Q: What does MACE-MPA-0 (machine-learned potential) give for Ba2O4V in I4/mmm (+2% equibiaxial strain in (100))?
A: The energy relative to the unstrained cell is 5.663 meV/atom and the mean in-plane stress, positive in tension is 2.788 GPa.

Task: estimate the MACE-MPA-0 (machine-learned potential) result for Al2AsIn2N2P in Pmm2 (under biaxial strain of +2% in the (100) plane, other dimensions fixed) (remark: doubtful: it relaxed to a cell whose proportions differ from the given one's by over 8%).
Answer: energy relative to the unstrained cell 9.559 meV/atom and mean in-plane stress, positive in tension 4.179 GPa

Q: What does r2SCAN give for ordered In0.8Al0.2N in R3m (uniaxial strain ∥ [1-100]: -3%)?
A: The energy relative to the unstrained cell is 6.707 meV/atom and the uniaxial stress, positive in tension is -4.761 GPa.

Task: estimate the r2SCAN result for ordered Cd0.75Hg0.25S0.5Se0.5 in R3m (+2% equibiaxial strain in (10-10)).
Answer: energy relative to the unstrained cell 4.928 meV/atom and mean in-plane stress, positive in tension 1.449 GPa

Q: What does r2SCAN give for B1 AlN (-3% equibiaxial strain in (110))?
A: The energy relative to the unstrained cell is 36.43 meV/atom and the mean in-plane stress, positive in tension is -24.56 GPa.

Task: estimate the PBEsol result for AgK3O2Rb2Te in Pmm2 (+1% equibiaxial strain in (100)).
Answer: energy relative to the unstrained cell 0.991 meV/atom and mean in-plane stress, positive in tension 0.503 GPa

Task: estimate the vdW-DF3-opt2 result for rhombohedral graphite (C) in R-3m (-2.4% biaxial strain in the (0001) plane).
Answer: energy relative to the unstrained cell 42.61 meV/atom and mean in-plane stress, positive in tension -34.12 GPa

Q: What does LDA give for Hf2S3Se3Sn in P3m1 (+3% equibiaxial strain in (0001))?
A: The energy relative to the unstrained cell is 16.94 meV/atom and the mean in-plane stress, positive in tension is 4.091 GPa.

Q: What does r2SCAN+D3(BJ) give for S4Se6Sn4Ti in P3m1 (+1.5% equibiaxial strain in (0001))?
A: The energy relative to the unstrained cell is 4.833 meV/atom and the mean in-plane stress, positive in tension is 2.077 GPa.

Task: estimate the PBEsol result for CoGeIrTi in I-4m2 (uniaxial strain ∥ [001]: +2%).
Answer: energy relative to the unstrained cell 4.107 meV/atom and uniaxial stress, positive in tension 5.089 GPa

Q: What does HSE06 give for Si4GeSn3 in Cmm2 (+1.5% biaxial strain in the (001) plane)?
A: The energy relative to the unstrained cell is 4.251 meV/atom and the mean in-plane stress, positive in tension is 1.767 GPa.

Task: estimate the PET-OMat-S (machine-learned potential) result for CuGaMg2Se4 in I-42m (uniaxial strain ∥ [110]: +2.4%).
Answer: energy relative to the unstrained cell 2.556 meV/atom and uniaxial stress, positive in tension 1.338 GPa

Q: What does PBEsol give for CuKNa4O2Se in P4/mmm (uniaxial strain ∥ [001]: +3%)?
A: The energy relative to the unstrained cell is 4.181 meV/atom and the uniaxial stress, positive in tension is 2.061 GPa.

Q: What does MACE-MPA-0 (machine-learned potential) give for ordered Ga0.5Al0.5BP2 in Pm (-0.8% equibiaxial strain in (100))?
A: The energy relative to the unstrained cell is 1.177 meV/atom and the mean in-plane stress, positive in tension is -1.496 GPa.

Q: What does rev-vdW-DF2 give for S2Sn in R-3m (+1.6% equibiaxial strain in (0001))?
A: The energy relative to the unstrained cell is 4.695 meV/atom and the mean in-plane stress, positive in tension is 1.970 GPa.

Task: estimate the MACE-MPA-0 (machine-learned potential) result for As2CuO2Y2Zn in P-4m2 (+1.6% equibiaxial strain in (110)).
Answer: energy relative to the unstrained cell 3.993 meV/atom and mean in-plane stress, positive in tension 2.350 GPa

Task: estimate the SevenNet-l3i5 (machine-learned potential) result for Sr2MnO4 in I4/mmm (+2.4% biaxial strain in the (100) plane, other dimensions held) (remark: not the ground state).
Answer: energy relative to the unstrained cell 10.44 meV/atom and mean in-plane stress, positive in tension 4.876 GPa

Q: What does PBEsol give for stishovite (O2Si) in P42/mnm (uniaxial strain ∥ [100]: -1%)?
A: The energy relative to the unstrained cell is 0.799 meV/atom and the uniaxial stress, positive in tension is -3.168 GPa.

Task: estimate the PET-OMat-S (machine-learned potential) result for ferroelectric LiNbO3 in R3c (-2% biaxial strain in the (0001) plane).
Answer: energy relative to the unstrained cell 5.695 meV/atom and mean in-plane stress, positive in tension -4.358 GPa

Q: What does r2SCAN give for La4Se3O4 in Amm2 (-2.4% biaxial strain in the (010) plane, other dimensions held)?
A: The energy relative to the unstrained cell is 14.40 meV/atom and the mean in-plane stress, positive in tension is -4.791 GPa.

Task: estimate the PBEsol result for As2Ba2Sr in P-3m1 (under biaxial strain of +1.5% in the (0001) plane, other dimensions fixed).
Answer: energy relative to the unstrained cell 4.087 meV/atom and mean in-plane stress, positive in tension 1.209 GPa

Q: What does PBEsol give for B2BaO6Sn in R-3 (under biaxial strain of -1.5% in the (0001) plane, other dimensions fixed)?
A: The energy relative to the unstrained cell is 5.619 meV/atom and the mean in-plane stress, positive in tension is -4.811 GPa.

Task: estimate the PBEsol result for cinnabar-phase CdTe (uniaxial strain ∥ [1-100]: +0.5%).
Answer: energy relative to the unstrained cell 0.062 meV/atom and uniaxial stress, positive in tension 0.211 GPa

Task: estimate the LDA result for Ag2GeHgS3Te in Cm (+3% equibiaxial strain in (001)).
Answer: energy relative to the unstrained cell 5.584 meV/atom and mean in-plane stress, positive in tension 1.278 GPa